Crystal; Space group; System; Method; Remark; Result
m-zirconia; -; H interstitial defect neighboring a H interstitial defect, charge -1, spin 1/2, about C1 symmetry, nucleus: Zr with 7 O at 2.05 to 2.28 Å, 5.72 Å from the atom with the most spin; PBEsol on HSE06 geometries; "hardly checked against measurements for such a metal; this charge is never the stable one; the orbital term is left out, and may be large; the isotropic part lacks core polarization"; axial ⁹¹Zr hyperfine coupling b (A∥ = a + 2b) 0.44 MHz
gaseous MoF5(SMe); -; name: pentafluoro(methanethiolato)molybdenum; ωB97M-V//ωB97X-D3(BJ); -; "Mo 4d share of the extra electron's orbital in the relaxed anion 66 %; F 2p share of the extra electron's orbital in the relaxed anion 25 %; share of the extra electron's orbital in the relaxed anion that lies outside the free atoms' occupied shells 6 %; root-mean-square radius of the extra electron's orbital in the relaxed anion 1.4 Å"
bare, unpassivated (001) surface of the C54 polymorph of TiSi2; -; "surface Ti atom (bonded to 2 H and 8 Si, and to B of the adsorbate; 0.1 Å above the adsorbate-free surface's top heavy atom) beside reacted B2H6 (rearranged), adsorbed at a surface density of 0.64 × 10¹⁴ per cm²"; RPBE ΔSCF on r2SCAN+rVV10 geometries; "its lab check passed, but had no case like this; the thin slab distorts; the surface is metastable, as it has a lower form; its calibration, in a metal, may not carry over; other products may be lower"; core-level Ti 2p3/2 binding energy (from the Fermi level, calibrated to one measured line) 454.11 eV
tungsten trioxide; P2_1/c; Sn substituting for W; DD-RSH-CAM; this charge state isn't settled; "distance from the Sn atom to its nearest neighbour, O (charge +2) 1.90 Å; displacement of the Sn atom from the lattice site (charge +2) 0.66 Å; distance from the Sn atom to its nearest neighbour, O (charge -2) 1.96 Å; displacement of the Sn atom from the lattice site (charge -2) 0.10 Å; distance from the Sn atom to its nearest neighbour, O (charge -3) 1.95 Å; displacement of the Sn atom from the lattice site (charge -3) 0.12 Å"
gaseous MoCl4⁻; -; quartet, anion of: molybdenum tetrachloride; ωB97X-D3(BJ); -; "Hirshfeld charge on the Mo atom 0.42 e; Hirshfeld charge on each Cl atom -0.35 e; Hirshfeld spin population on the Mo atom 2.49; Hirshfeld spin population on each Cl atom 0.13"
amorphous InGaZnO4 of low density (5.53 g/cm³); -; "In atom (bonded to 4 O; to 5 O without the defect; 2.80 Å from the defect) at an O vacancy (charge +2; the missing O was bonded to 3 In and 1 Zn; nearest metals In at 2.2 Å, In at 2.4 Å, In at 2.8 Å, In at 3.3 Å and Zn at 3.5 Å)"; HSE06 on r2SCAN geometries; "such values missed their lab check, which had only other elements; a learned potential made the glass; includes a lasting rearrangement of the glass"; quadrupole coupling C_Q of ¹¹⁵In -333 MHz
GaN (10-10) surface, otherwise clean; -; reaction C2H5* + H* → C2H6(g) (recombinative desorption) at two bonded surface atoms (Ga-C2H5 and N-H), surface supercell of 1.32 nm²; RPBE//r2SCAN+rVV10; not checked against measurements; "reaction energy (to the separated products) 0.96 eV; reaction energy (to the adsorbed products, before desorption) 1.16 eV; desorption energy of the gaseous product -0.20 eV"
iridium; Fm-3m; freestanding 0.22-nm-thick (111)-oriented thin film, 1-atomic-layer slab; RPBE on rescaled r2SCAN geometries; "not checked against measurements; the relaxation wasn't fully converged"; "excess energy over the bulk crystal (0 K) 1.817 eV/atom; excess energy per nominal surface area (0 K) 2.22 J/m²"
hydroxylated monoclinic HfO2 (-111) facet with 2.3 terminal OH and 2.3 μ-OH groups per nm²; -; Br atom (bonded to Hf) of intact adsorbed HfBr4, adsorbed at a surface density of 0.76 × 10¹⁴ per cm²; r2SCAN ΔSCF on r2SCAN+rVV10 geometries; "its lab check passed, but had no case like this; at best metastable, as a reacted form is lower; a bond of the surface opens"; core-level Br 3d5/2 binding energy (from the vacuum level of the adsorbate-free surface, calibrated to one measured line) 73.54 eV
SiO2 on (001) silicon; -; Si dangling bond (backed by three Si, a model of the Pb1 centre) near the interface, 0.7 angstroms inside the silicon from interface 2; DFT-r2SCAN; "one site in one model; the same calculation in HSE06 failed its lab check"; effective correlation energy U (charge 0) 1.07 eV
gas-phase dissociative attachment (e + IrCl2(NH2) → NH2⁻ + IrCl2); -; -; PBE0-D3(BJ)//ωB97X-D3(BJ); not checked against measurements; thermochemical threshold energy at 0 K 2.16 eV
the gas-phase dissociative electron attachment e⁻ + SiCl2(NHMe2) → SiCl2⁻ + HNMe2; -; -; CCSD(T)//ωB97X-D3(BJ); not checked against measurements; thermochemical threshold energy at 0 K 0.06 eV